Simulation summary

PET-MAD-S 1.6 (machine-learned potential) predicts that ScGaN2 (R-3m) has an average volume per atom of 10.3 Å³ per atom.
PBEsol gives MoTiC2 (P-3m1) an intrinsic resistivity at 300 K of 58.9 micro-ohm cm.
PET-OMAD-S (machine-learned potential) predicts that SrZn2As2 (P-3m1) has a Hill-averaged shear modulus GH of 34.77 GPa, an isotropic Young's modulus in the Voigt–Reuss–Hill (VRH) scheme of 86.84 GPa, a stiffness matrix element C11 of 116.2 GPa, a stiffness matrix element C12 of 29.99 GPa, a stiffness matrix element C13 of 32.69 GPa and a stiffness matrix element C33 of 96.70 GPa.
PBEsol gives AlB2-type HfB2 (P6/mmm) (at 2.5 GPa) a lowest Γ-point phonon frequency excluding acoustic modes (imaginary reported as negative) of 456.8 cm^-1, a phonon resistivity ρph perpendicular to c at room temperature of 4.244 micro-ohm cm, an e-ph resistivity at room temperature (I ∥ c) of 5.272 micro-ohm cm, an electron-phonon interaction constant lambda of 0.120 and an electron mean free path λ (300 K) of 50.76 nm. Measurements on HfB2 (P6/mmm) at ambient pressure find a resistivity of 10 μΩ cm.
GFN1-xTB (tight binding) gives zinc-blende SiGe (+0.5% (001) biaxial strain) (remark: doubtful: the gap is so narrow that the bands may be inverted) an average electron effective mass of 0.32 m_e.
PET-OMat-S (machine-learned potential) gives In3AlN4 (R-3m) an average volume per atom of 11.9 Å³ per atom.
PET-OMat-S (machine-learned potential) gives GaYN2 (P-4m2) an average volume per atom of 15.0 Å³ per atom.
GW (G0W0 from PBEsol) predicts that wurtzite beryllium telluride (P63mc) has a calculated E_gap of 3.00 eV. In experiments on BeTe (F-43m), the band gap is 2.8 eV (indirect).